First-principles data

When a neutral silver interstitial in Ag2GeTe3 in Cm, monoclinic (30-atom cell, from the pure elements) is calculated with DFT (r2SCAN) (remark: doubtful: it includes the strain energy of another functional's geometry), the formation energy is 0.4 eV.
We ran DFT (r2SCAN) on a sulfur atom occupying a bromine lattice site (next to 1 Li) in LiSnBr3 in P-1, triclinic (1 in 18) and found that its lattice constant a is 4.453 Å, its lattice constant b is 6.920 Å, its lattice constant c is 10.05 Å and its change in volume per atom is -3.677 %.
We ran AM05 on a scandium atom occupying a titanium lattice site in TiRhCu4 in F-43m, cubic (1 in 4) (remark: doubtful: it includes the strain energy of another functional's geometry) and found that its substitution energy is -0.5 eV.
We ran DFT (PBEsol) on ordered Sn0.125Ge0.75Si0.125 in I-4, tetragonal and found that its volume is 24 Å³/atom.
We ran DFT (LDA) on a Zr2Nb2C3(001) slab in C2/m, monoclinic (5.3 Å film) and found that its calculated band gap is 0.0 eV.
We ran BEEF-vdW on a chromium atom occupying an iron lattice site in FeCo2NiB4 in Pm, monoclinic (1 in 4) and found that its density of states within about 0.4 eV of the Fermi level is 0.472 states/eV per atom.
When Al5P2AsSb2 in Imm2 is calculated with PET-OMAD-S (machine-learned potential), the volume is 24 Å³/atom.
When cubic spinel zinc germanate in Fd-3m, cubic is calculated with hybrid DFT (HSE06) (remark: doubtful: it includes the strain energy of another functional's geometry), the formation energy is -1.6 eV/atom.
We ran hybrid DFT (HSE06) on a neutral germanium-site vacancy in TiVGe in I4/mmm, tetragonal (30-atom cell) and found that its density of states within about 0.4 eV of the Fermi level is 0.470 states/eV per atom.
When a neutral palladium-site vacancy (4-fold site) in Y2Pd3AgAl4 in P-4m2, tetragonal (30-atom cell) is calculated with rev-vdW-DF2, the density of states within about 0.4 eV of the Fermi level is 0.620 states/eV per atom.
We ran HISS on a RhCu3Ga3(0001) slab in P6_3/m, hexagonal (8.2 Å film) (remark: doubtful: it includes the strain energy of another functional's geometry) and found that its surface energy is 1.1 J/m2.
We ran DFT (r2SCAN) on Rh2NiIn3 in P-3m1, trigonal and found that its formation energy is -0.4 eV/atom.
We ran PET-OMAD-S (machine-learned potential) on an Au5Zn2Al2(001) slab in C2/m, monoclinic (10.4 Å film) (remark: doubtful: the cells may differ in a second way, such as a distortion that only some of them made, so their differences needn't come from the stated change) and found that its surface energy is 0.8 J/m2.
When an oxygen atom occupying a nitrogen lattice site (next to 4 Sc and 2 Y) in Y2Sc3InN6 in P2/m, monoclinic (1 in 12) is calculated with hybrid DFT (HSE06), the calculated widest gap near the Fermi level is 1.570 eV and the calculated gap between filled and empty levels is 0.000 eV.
When CoSi in C2/m is calculated with r²SCAN+rVV10, the density of states within about 0.4 eV of the Fermi level is 0.510 states/eV per atom.
When a neutral Ta vacancy in LiBa4Ta3O12 in Im-3m (40-atom cell) is calculated with DFT (PBEsol), the calculated widest gap near the Fermi level is 2.325 eV and the calculated gap between filled and empty levels is 0.000 eV.